Simulation summary

amorphous SiO$_2$ (densified), reaction Si-O + HCl → Si-Cl + H-O of one molecule with one Si-O bond, scission of a representative 1.62 Å bond, with 4 O around the attacked silicon and 2 Si subtending 137° at the leaving oxygen by r2SCAN on r2SCAN+rVV10 geometries (remark: the same calculation in r2SCAN+rVV10 missed its lab check on reaction energies; the glass is a bond-switching model) -> net reaction energy E$_{rxn}$ (reference: molecule in vacuum and empty glass matrix, negative values favorable) 2.25 eV
amorphous In-Ga-O with In:Ga = 1:1, O atom (bonded to 1 In and 2 Ga; 1.92 Å from the defect) at an O vacancy holding two H (charge +2; as one H on metal and a hydroxyl; the missing O was bonded to 2 In and 2 Ga; nearest metals Ga at 2.0 Å, In at 2.3 Å, Ga at 2.3 Å, In at 3.0 Å and In at 3.3 Å) by r2SCAN (remark: such values missed their lab check; a learned potential made the glass) -> ¹⁷O quadrupole coupling C_Q (eQV_zz/h) 3.94 MHz, η (EFG) 0.42
Si$_3$H$_8$* + Cl* → SiH$_3$SiH$_2$SiH$_2$* + HCl* at the Si-terminated (110) facet of Mo$_3$Si with 8.9 Cl per nm² already preadsorbed, supercell area of 1.35 nm² by RPBE//rev-vdW-DF2 (remark: the layer rearranges into a higher form than its reference, and a lower one may exist; the barrier may be too high, as the path starts above the reactants' lowest state) -> E$_a$ relative to separately adsorbed reactants 4.95 eV
Hf$_{0.5}$Zr$_{0.5}$O$_2$ in the monoclinic P21/c phase with cation-site fractions of 6.25% Gd and 3.12% Ge and a compensating O-site vacancy fraction of 1.56%, σ = 0, single SQS configuration, Zr$_{15}$Hf$_{14}$Gd$_2$GeO$_{63}$ by HSE06 (remark: not checked against measurements; 4f levels left out) -> calculated band gap (counting any defect levels) 5.4 eV
beta-Ga2O3 (space group C2/m), Na on Ga's site, on the Ga site with 6 O neighbours at a mean 2.00 Å, net spin 2 μB at charge +2 and 1 μB at charge +1 by HISS (remark: such values missed their lab check) -> E(q = +2, R$_{eq}$ of q = +1) − E(q = +2, R$_{eq}$ of q = +2) 1.24 eV, dimensionless Huang–Rhys coupling constant S for the defect relaxing in charge state +2 from its charge +1 geometry 31, ħΩ (charge +2, +2/+1 configuration coordinate) 35 meV, E(q = +1, R$_{eq}$ of q = +2) − E(q = +1, R$_{eq}$ of q = +1) 1.39 eV, dimensionless Huang–Rhys coupling constant S for the defect relaxing in charge state +1 from its charge +2 geometry 31, ħΩ (charge +1, +2/+1 configuration coordinate) 40 meV
reactant complex of the gas-phase ligand exchange Ir(EtCp)(CO)2 + Al(CH3)3 → Ir(CH3)(CO)2 + Al(EtCp)(CH3)2, spin multiplicity 1 by ωB97X-D3(BJ) -> iridium–carbon distance for the bond that the reaction cleaves 2.23 Å, Mayer bond order (MBO) of the Ir–C bond cleaved during the reaction 1.84, aluminum–carbon distance for the bond that the reaction cleaves 1.98 Å, Mayer bond order (MBO) of the Al–C bond cleaved during the reaction 1.04, Ir-C bond distance (bond that forms during the reaction) 3.65 Å, Mayer bond order of the new Ir–C bond made by the reaction 0.00
B on Si's site with added H near the interface of SiO2 on Si(001) (model 3), 7.7 Å into the Si from interface 1 by TASK (remark: one site in one model; one charge is only metastable; the same calculation in HSE06 missed its lab check) -> 0/-1 CTL with respect to the VBM of Si 1.12 eV
the reaction Mo(acac)3(g) + 3/4 (CH3)3CNH2(g) → Mo(s) + 3/4 CH3C(CH2)CH3(g) + 3/4 CH3CN(g) + 21/4 C2H4(g) + 3 CO2(g), acac: acetylacetonate by ωB97M-V with measured sublimation enthalpies (remark: this method missed its lab check) -> Δ$_r$H(298 K) 4.64 eV